With r2SCAN+rVV10, we obtain for a shorted capacitor of polar (Pca21) Hf0.5Zr0.5O2 (001) between RuAl(110) electrodes (8 cation planes thick, ordered alloy, CsCl-type RuAl strained to fit the film, abrupt single-domain model, polarization counted from cubic fluorite, with 1/2 O removed for each outermost cation at its top interface, polarized toward the top interface, planes counted from the interface that the polarization points away from) (remark: not checked against measurements) a mean net Bader charge on the cations of cation layer 1 of 2.49 e, a mean net Bader charge on the cations of cation layer 2 of 2.67 e, a mean net Bader charge on the cations of cation layer 3 of 2.67 e, a mean net Bader charge on the cations of cation layer 4 of 2.67 e, a mean net Bader charge on the cations of cation layer 5 of 2.67 e and a mean net Bader charge on the cations of cation layer 6 of 2.67 e.
Calculations on a short-circuited ZrB2(0001)/Zn0.67Mg0.33O(0001)/ZrB2(0001) capacitor with a wurtzite film and B-terminated electrodes (8 cation monolayers, ordered supercell with zigzag chains of the less abundant cation, AlB2-type ZrB2 strained to match the film in-plane, atomically abrupt single-domain model, layers indexed from the P-tail interface) with r2SCAN+rVV10 (remark: not checked against measurements) yield a mean net Bader charge on the cations of cation layer 1 of 1.41 e, a mean net Bader charge on the cations of cation layer 2 of 1.40 e, a mean net Bader charge on the cations of cation layer 3 of 1.40 e, a mean net Bader charge on the cations of cation layer 4 of 1.40 e, a mean net Bader charge on the cations of cation layer 5 of 1.40 e and a mean net Bader charge on the cations of cation layer 6 of 1.40 e.